Formula; Symmetry; Case; Method; Bulk modulus [GPa]; lab value
HfGeO₄; #109; -; DFT-PBEsol; 218; HfGeO4 (I41/a): bulk modulus 242 GPa
C; Fd-3m; -; DFT-PBE; 434; bulk modulus 443 GPa (diamond, polycrystal, CVD diamond)
rock salt NaI; -; at p = 1 GPa; PET-OMAD-S (machine-learned potential); 21; NaI (rocksalt, Fm-3m) at ambient pressure: bulk modulus 15.1 GPa (293 K)
B2 RuSi; -; -; DFT-PBEsol; 276; -
SrCa2NSb; P4/mmm; -; DFT-PBE; 53; -
ordered AlSb₀.₇₅As₀.₂₅; #215; -; PET-OMAD-S (machine-learned potential); 54; -
Mg₄Ba₂SbAs₃; #8; -; PET-OMAD-S (machine-learned potential); 43; -
TaNb2CN2; P3m1; -; DFT-PBEsol; 327; -
In₂BP₃; #119; -; PET-OMAD-S (machine-learned potential); 85; -
rhombohedral LaOF; -; -; PET-OMAD-S (machine-learned potential); 111; -
SrI2; Fm-3m; -; PET-OMAD-S (machine-learned potential); 22; -
VZrC₂; #160; -; MACE-MPA-0 (machine-learned potential); 181; -
YRh3C; Pm-3m; -; DFT-PBEsol; 222; -
rock-salt CaS; Fm-3m; at 2 GPa; DFT-PBE; 65; CaS (oldhamite, Fm-3m): bulk modulus 56.7 GPa (XRD under pressure)
InAs; -; -; DFT-PBEsol; 56; bulk modulus 58.4 GPa
Al₂TaTi; #139; -; PET-OMAD-S (machine-learned potential); 130; -